{"compound": "Ba8Ge2AsP", "space_group": "I4/mmm", "method": "DFT-PBEsol", "longitudinal sound speed in the polycrystalline material [km s⁻¹]": 2.878, "transverse sound velocity vt of the polycrystalline aggregate [km s⁻¹]": 1.435, "Debye temperature ΘD from the average sound velocity [K]": 141.5}
{"compound": "ordered Rb0.5Na0.5TaO3", "space_group": "Fm-3m", "method": "MACE-MPA-0+D3(BJ) (machine-learned potential)", "longitudinal sound speed in the polycrystalline material [km s⁻¹]": 6.851, "transverse sound velocity vt of the polycrystalline aggregate [km s⁻¹]": 3.983, "Debye temperature ΘD from the average sound velocity [K]": 561.3}
{"compound": "HfTiFe4", "space_group": "F-43m", "method": "SevenNet-0 (machine-learned potential)", "longitudinal sound speed in the polycrystalline material [km s⁻¹]": 4.949, "transverse sound velocity vt of the polycrystalline aggregate [km s⁻¹]": 2.398, "Debye temperature ΘD from the average sound velocity [K]": 335.5}
{"compound": "Ga5AlAs4Sb2", "space_group": "Pmm2", "method": "DFT-HSE06", "longitudinal sound speed in the polycrystalline material [km s⁻¹]": 4.872, "transverse sound velocity vt of the polycrystalline aggregate [km s⁻¹]": 2.865, "Debye temperature ΘD from the average sound velocity [K]": 324.0}